First-principles data

## NbSI2 in C2, monoclinic
HSE06+D3 results
mean distance from the I site to its 2 nearest neighbours: 2.820 Å